Calculations on the (10-10) surface of rhombohedral TaCu intermetallic (R-3m, No. 166) (4.8 Å thick layer) with PET-OMAD-S (machine-learned potential) yield a surface energy of 2.0 J/m².
With DFT-PBE, we obtain for a cubic AlN(110) slab (F-43m, No. 216) (7.8 Å thick layer) an ionization potential of 5.5 eV. When AlN (P63mc) is measured, the ionisation energy is 9.5 eV (air-exposed epitaxial film, unchanged after sputter and anneal, synchrotron ARUPS).
With r2SCAN+rVV10, we obtain for Nb_Ta (site 3 of 3) in rhombohedral Ta3WMo3 intermetallic (R3m, No. 160) (-2.25% (0001) epitaxial strain, dopant fraction 1/12) (remark: doubtful: it includes the strain energy of another functional's geometry) a substitution energy of 0.2 eV.
With PET-MAD-S 1.6 (machine-learned potential), we obtain for LuYOsAg (F-43m) a shear modulus (Hill average) of 34.50 GPa, a Young's modulus (Hill average) of 92.43 GPa, an elastic constant C11 of 135.3 GPa, an elastic constant C12 of 76.54 GPa, an elastic constant C44 of 38.41 GPa and a Poisson's ratio (Hill average) of 0.340.
With DFT-PBEsol, we obtain for Sn_Nb in trigonal NbMo2 intermetallic (P-3m1, No. 164) (+2.4% biaxial strain in the (0001) plane (cubic {111}), 11.1% Sn substitution) a density of states within about 0.4 eV of the Fermi level of 0.635 states/eV per atom.
Calculations on Al_Si in tetragonal lanthanum ruthenium silicide (LaRuSi) (P4/nmm, No. 129) (substituted fraction x = 1/8) with DFT-PBE yield a density of states within about 0.4 eV of the Fermi level of 0.725 states/eV per atom.
Calculations on B-Ta2O5 (C2/c) with DFT-PBEsol yield a calculated widest gap near the Fermi level of 3.092 eV and a calculated gap between filled and empty levels of 3.092 eV. In the lab, Ta2O5 (phase not stated) shows a band gap of 4.0 eV.
With SCAN, we obtain for a half-Heusler BiCoZr(110) slab (11.0 Å thick layer) an ionization potential of 4.1 eV.
With DFT-PBEsol, we obtain for tetragonal NbTa3C2N2 (I4/mmm, No. 139) a volume of 11 Å³ per atom.
With DFT-PBE, we obtain for monoclinic PtNi3GeSi3 (Pm, No. 6) a formation energy of -0.5 eV per atom.
Calculations on the (11-20) surface of GaAlN2 (P3m1) (6.3 Å film) with HSE06@PBE yield an ionization potential of 6.7 eV.
With LAK, we obtain for neutral V_Te (site 4 of 4) in monoclinic SnGe4STe4 (Cm, No. 8) (30-atom supercell, elemental reference states) (remark: doubtful: it includes the strain energy of another functional's geometry) a formation energy of 1.9 eV.
With DFT-PBEsol, we obtain for an Au(110) slab (13.0 Å thick layer) a density of states within about 0.2 eV of the Fermi level of 0.291 states/eV per atom.
Calculations on orthorhombic Zr2WMoAl12 intermetallic (Pmmm, No. 47) with DFT-PBEsol yield a density of 5.116 g/cm³, a mean distance to the nearest neighbour of 2.723 Å, a lattice constant a of 3.853 Å, a lattice constant b of 7.702 Å, a lattice constant c of 8.599 Å and a mean distance from Zr to its 12 nearest neighbours of 2.864 Å.
With DFT-PBE, we obtain for cubic Zr4CN3 (Pm-3m, No. 221) an energy of mixing from ZrN and ZrC in the Fm-3m structure of -29.40 meV/atom.
Calculations on Mo_V in rhombohedral tantalum vanadium boride (Ta2VB6) (R-3m, No. 166) (substituted fraction x = 1/4) with DFT-PBE yield a substitution energy of 1.3 eV.